{"compound": "orthorhombic YbIrSb", "space_group": "No. 62", "method": "r2SCAN", "ytterbium 5d occupation number per atom": 2.0, "ytterbium 4f occupation number per atom": 13.6, "occupied Yb 4f band center relative to the Fermi level [eV]": -0.57, "iridium 5d occupation number per atom": 8.2, "occupied Ir 5d band center relative to the Fermi level [eV]": -2.56, "antimony 5s occupation number per atom": 1.3}
{"compound": "CsHI6", "space_group": "P-1", "method": "r²SCAN+rVV10", "cesium 5p occupation number per atom": 6.0, "occupied Cs 5p band centre relative to the VBM [eV]": -7.60, "hydrogen 1s occupation number per atom": 0.7, "occupied H 1s band centre relative to the VBM [eV]": -4.95, "iodine 5p occupation number per atom": 5.1, "occupied I 5p band centre relative to the VBM [eV]": -1.69}
{"compound": "tetragonal CrCuGa2", "space_group": "No. 123", "method": "r2SCAN", "gallium 4p occupation number per atom": 2.4, "occupied Ga 4p band center relative to the Fermi level [eV]": -4.15}
{"compound": "UCuAsN", "space_group": "P4/nmm", "method": "r2SCAN", "uranium 6d occupation number per atom": 2.0, "occupied U 6d band center relative to the Fermi level [eV]": -4.40, "uranium 5f occupation number per atom": 2.8, "occupied U 5f band center relative to the Fermi level [eV]": -1.60, "copper 3d occupation number per atom": 9.7, "occupied Cu 3d band center relative to the Fermi level [eV]": -3.29}
{"compound": "triclinic CoSb2O3Br2", "space_group": "No. 2", "method": "r²SCAN+U+rVV10", "cobalt 3d occupation number per atom": 7.2, "occupied Co 3d band centre relative to the VBM [eV]": -3.07, "antimony 5s occupation number per atom": 1.6, "occupied Sb 5s band centre relative to the VBM [eV]": -6.63, "antimony 5p occupation number per atom": 1.6, "occupied Sb 5p band centre relative to the VBM [eV]": -3.74}
{"compound": "monoclinic Lu2Sc3S6", "space_group": "No. 12", "method": "r2SCAN", "lutetium 5d occupation number per atom": 2.2, "lutetium 4f occupation number per atom": 14, "occupied Lu 4f band center relative to the Fermi level [eV]": -6.01, "scandium 3d occupation number per atom": 1.8, "sulfur 3p occupation number per atom": 4.7, "occupied S 3p band center relative to the Fermi level [eV]": -5.02}
{"compound": "monoclinic Cr2(PO4)Br", "space_group": "No. 14", "method": "r²SCAN+U", "bromine 4p occupation number per atom": 5.5, "occupied Br 4p band centre relative to the VBM [eV]": -2.91}
{"compound": "triclinic Mn(SO4)F", "space_group": "No. 2", "method": "r²SCAN+U", "fluorine 2p occupation number per atom": 5.6, "occupied F 2p band centre relative to the VBM [eV]": -3.64}
{"compound": "Mn4Au2CN", "space_group": "P-3m1", "method": "r2SCAN", "manganese 3d occupation number per atom": 5.5, "occupied Mn 3d band center relative to the Fermi level [eV]": -3.28, "gold 5d occupation number per atom": 9.7, "occupied Au 5d band center relative to the Fermi level [eV]": -4.89, "carbon 2p occupation number per atom": 3.6, "occupied C 2p band center relative to the Fermi level [eV]": -4.33}
{"compound": "orthorhombic Mo2CrGa", "space_group": "No. 40", "method": "r2SCAN", "gallium 4p occupation number per atom": 2.4, "occupied Ga 4p band center relative to the Fermi level [eV]": -3.40}
{"compound": "orthorhombic Cr5O12", "space_group": "No. 60", "method": "r²SCAN+U", "chromium 3d occupation number per atom": 3.9, "occupied Cr 3d band centre relative to the VBM [eV]": -3.54, "oxygen 2p occupation number per atom": 4.7, "occupied O 2p band centre relative to the VBM [eV]": -3.05}
{"compound": "C8H11CdN9O10", "space_group": "P-1", "method": "r²SCAN+rVV10", "cadmium 4d occupation number per atom": 10, "occupied Cd 4d band centre relative to the VBM [eV]": -6.31, "carbon 2p occupation number per atom": 2.2, "occupied C 2p band centre relative to the VBM [eV]": -5.50, "oxygen 2p occupation number per atom": 4.5, "occupied O 2p band centre relative to the VBM [eV]": -3.40}
{"compound": "orthorhombic Ba2In2O5", "space_group": "No. 25", "method": "r2SCAN", "barium 5p occupation number per atom": 5.9, "occupied Ba 5p band centre relative to the VBM [eV]": -10.96, "indium 5s occupation number per atom": 0.6, "occupied In 5s band centre relative to the VBM [eV]": -5.26, "indium 5p occupation number per atom": 0.8, "occupied In 5p band centre relative to the VBM [eV]": -3.18}
{"compound": "monoclinic C9H14N4O3", "space_group": "No. 7", "method": "r²SCAN+rVV10", "carbon 2p occupation number per atom": 2.7, "occupied C 2p band centre relative to the VBM [eV]": -5.34, "hydrogen 1s occupation number per atom": 0.7, "occupied H 1s band centre relative to the VBM [eV]": -5.36, "oxygen 2p occupation number per atom": 4.5, "occupied O 2p band centre relative to the VBM [eV]": -3.38}
{"compound": "tetragonal Cr4MnRh15", "space_group": "No. 123", "method": "r2SCAN", "chromium 3d occupation number per atom": 4.9, "occupied Cr 3d band center relative to the Fermi level [eV]": -2.41, "manganese 3d occupation number per atom": 5.5, "occupied Mn 3d band center relative to the Fermi level [eV]": -3.19, "rhodium 4d occupation number per atom": 8.2, "occupied Rh 4d band center relative to the Fermi level [eV]": -3.03}
{"compound": "monoclinic Cs2BaUSe4", "space_group": "No. 10", "method": "r²SCAN+rVV10", "cesium 5p occupation number per atom": 6.0, "occupied Cs 5p band centre relative to the VBM [eV]": -9.05, "barium 5p occupation number per atom": 6.0, "occupied Ba 5p band centre relative to the VBM [eV]": -12.79, "uranium 6d occupation number per atom": 2.3, "uranium 5f occupation number per atom": 2.9}